At the r2SCAN meta-GGA level, the ordered Hf0.25Zr0.75Ru (10-11) surface (R-3m) (terminated by Zr over Ru, Zr, Ru and Hf) shows an E_vac − EF of 3.2 eV.
At the r2SCAN meta-GGA level, the Sr2IrIn8 (100) surface (P4/mmm) (terminated by Sr2IrIn3 over 5 In) shows an E_vac − EF of 3.1 eV.
According to r2SCAN meta-GGA, the Ni2ZnGe (100) surface (Fm-3m) (terminated by a half-occupied layer of Ni over ZnGe) has an E_vac − EF of 4.5 eV.
According to r2SCAN meta-GGA, the MoSi2-type Zr2Pd (001) surface (I4/mmm) (terminated by Pd over Zr) has an E_vac − EF of 4.5 eV.